Computed values

rev-vdW-DF2 predicts that the reaction TaH2(Cp)* → TaH2* + (Cp)* on N-terminated ε-TaN(10-11) (remark: this method puts whole depositions too far uphill) has a reaction energy relative to isolated adsorbed species, without coadsorbate interactions of 1.04 eV.
ωB97M-V without VV10//ωB97X-D3(BJ) predicts that gaseous SnF3Br (name: bromotrifluorotin) has a molecular dipole moment of 2.20 D.
DFT (PBEsol) gives F_i diffusion in hexagonal close-packed Ti (path: the lowest for long-range travel) (remark: this method missed its lab check) a migration volume ΔVm = ∂Em/∂P of 4.7 Å3, a slope of migration energy vs. tensile biaxial strain in the (001) plane of -41 meV/%, a minimum strain derivative of the migration barrier over orientations, uniaxial stress along [100] (tensile strain positive) of -14 meV/% and a (∂Em/∂ε)_max over orientations, uniaxial stress along [100], tension positive of -10 meV/%.
r2SCAN meta-GGA gives interstitial Ta in wurtzite GaN in P63mc (remark: the guest may have taken a host atom's site) a nearest-neighbour Ta–N distance, charge state +4 of 1.96 Å, a nearest-neighbour Ta–N distance, charge state +3 of 1.97 Å and a nearest-neighbour Ta–N distance, charge state +2 of 2.00 Å.
PBE0-D3(BJ)/SMD//B3LYP-D4 gives the aqueous cleavage of the Ge-H bond of GeH(GeH3)F-H (a cluster model of germanium) by HF2⁻ (3 further explicit waters, etchant at 1 mol/L, direct path with no adduct) (remark: this method missed its lab check) a G_rel of the reactant complex (RC) at 25 °C, with the infinitely separated reactants set to zero of 23.5 kJ/mol, a Gibbs energy of the transition state relative to the separated reactants (Ge-F forms, Ge-O forms, Ge-H breaks and 2 H transfers, 25 °C) of 124.4 kJ/mol and a ΔG(separated reactants → product complex) at 25 °C of 9.5 kJ/mol.
B3LYP-D4/C-PCM predicts that the third transition state in the aqueous cleavage of the Ge-O bond of GeF3-OGe(OH)3 (a cluster model of GeO2) by H2O2 (keeping its O-O bond) (3 further explicit waters, etchant at 1 mol/L, associative path; at this point: Ge-O forms) has a distance between the central Ge and the leaving O of 1.801 Å, a magnitude of the unstable-mode frequency of 76 1/cm, a forming Ge–O bond distance of 2.853 Å and an attack angle relative to the bond to the leaving group of 78 °.
CCSD(T)//ωB97X-D3(BJ) gives the gas-phase dissociation BH2(NHMe) → BH2 + NHMe (remark: not checked against measurements) a ΔE_diss(0 K) of 5.85 eV.
HSE06 hybrid DFT gives interstitial Cl in diamond cubic Si in Fd-3m a nearest-neighbour Cl–Si distance, charge state +1 of 2.10 Å.
r²SCAN ΔSCF gives an O atom (neighbours Zn at 2.05 Å (which has 4 O), In at 2.13 Å (5 O), In at 2.14 Å (5 O), In at 2.24 Å (5 O)) in amorphous phase of InGaZnO4 (270 K/ps quench) (no defects, quench #8) (remark: not checked against measurements; a learned potential made the glass) an O 1s XPS binding energy shift vs. the mean over O atoms in the defect-free film of 0.75 eV.
LAK predicts that an O vacancy in a stack of orthorhombic Hf0.5Zr0.5O2 between W(001) electrodes with 6.0 more O per nm² (in orthorhombic Hf0.5Zr0.5O2, 8.9 Å from the outermost electrode plane at interface 2, site coordinated by 2 Hf and 1 Zr, 7.5×10¹³ cm⁻²) (remark: one site in one model) has a Bader electrons gained by the electrode from the defect of 0.85.
rev-vdW-DF2//r²SCAN+rVV10 gives the reaction O-H* + HfCp(NMe2)3 → O-Hf(C5H5)(NMe2)2* + HNMe2 (HfCp(NMe2)3 = (cyclopentadienyl)tris(dimethylamido)hafnium) at a full inhibitor layer of methanethiol (bound by MeSH + OH* → CH3S* + H2O; 3.3 per nm²) on OH-terminated amorphous HfO2 (6.7 OH nm⁻²) (1.19 nm² surface unit cell) (remark: not checked against measurements; one patch of a glass that a learned potential made) a reaction energy to the fully separated products, referenced to the separated reactants of -0.28 eV.
r2SCAN meta-GGA predicts that an In atom (bonded to 5 O; 3.51 Å from the defect) at an O vacancy holding one H (charge +1; as H on metal; the missing O was bonded to 4 In; nearest metals In at 2.0 Å, In at 2.1 Å, In at 2.4 Å, In at 2.4 Å and In at 3.7 Å) in amorphous In2O3 (remark: such values missed their lab check, which had only other elements; a learned potential made the glass) has a ¹¹⁵In quadrupole coupling C_Q (eQV_zz/h) of 272 MHz and an asymmetry parameter η of the electric field gradient tensor of 0.86.